Simulation summary

| compound | symmetry | functional | result |
|---|---|---|---|
| TlIrO₄ | P2/m, monoclinic | vdW-DF3-opt2 | density 10.03 g/cm³; energy above competing phases 152 meV/atom; states at Fermi level 0.45 per eV per atom |
| Nb₃As | I4̄, tetragonal | r2SCAN | density 8.44 g/cm³; energy above competing phases 22 meV/atom; cohesive energy 6.03 eV/atom; states at Fermi level 0.63 per eV per atom |
| NaNb₂O₄Br₃ | Cmm2, orthorhombic | rev-vdW-DF2 | density 3.93 g/cm³ |
| AcNiSn2 | Cmcm | r2SCAN | density 8.72 g/cm³; cohesive energy 4.34 eV/atom; states at Fermi level 0.452 per eV per atom |